First-principles data

compound  symmetry  theory  result
Heusler SnAg2Li  Fm-3m, cubic  DFT-r2SCAN  formation energy per atom -0.19 eV per atom
Rb3GaTe3  P63/m  DFT-r2SCAN  net spin moment 0.00 μB/atom